DFT results

Task: estimate the r2SCAN+rVV10 result for Fe2VBr6 (P2/m).
Answer: calculated energy band gap 0.42 eV

Task: estimate the DFT-r2SCAN result for La2Ti4O11 (C2/m).
Answer: calculated energy band gap 2.58 eV

Q: What does r2SCAN+U give for Sr2MnFeO5 (Ima2)?
A: The calculated energy band gap is 1.46 eV.

Q: What does r2SCAN+rVV10 give for K2CuAuBr6 (P21)?
A: The calculated energy band gap is 0.18 eV.

Task: estimate the DFT-HSE06 result for LaBiAl2O6 (Pmc21).
Answer: calculated energy band gap 4.97 eV

Q: What does DFT-PBE give for Rb2CuTaSe4 (Fddd)?
A: The calculated energy band gap is 1.95 eV.

Q: What does DFT-r2SCAN give for Li5CuS3 (P3m1)?
A: The calculated energy band gap is 2.32 eV.

Task: estimate the DFT-HSE06 result for AcCl3 (P63/m).
Answer: calculated energy band gap 6.38 eV

Q: What does DFT-r2SCAN give for CoO2 (I-42d)?
A: The calculated energy band gap is 1.15 eV.

Task: estimate the r2SCAN+U result for K3CrF6 (P21/c).
Answer: calculated energy band gap 4.26 eV

Q: What does DFT-r2SCAN give for Na2Li2SrP2 (R-3m)?
A: The calculated energy band gap is 1.52 eV.

Q: What does r2SCAN+rVV10 give for As2S (Pmmn)?
A: The calculated energy band gap is 0.00 eV.

Task: estimate the DFT-r2SCAN result for V2SI2 (Fddd).
Answer: calculated energy band gap 0.74 eV

Q: What does r2SCAN+U+rVV10 give for Na4MnCl5 (Cmcm)?
A: The calculated energy band gap is 1.68 eV.

Q: What does DFT-HSE06 give for ordered Cs0.4Rb0.4K0.2F (P42/m)?
A: The calculated energy band gap is 7.31 eV.

Q: What does DFT-r2SCAN give for MgAlTa2N5 (Cm)?
A: The calculated energy band gap is 1.68 eV.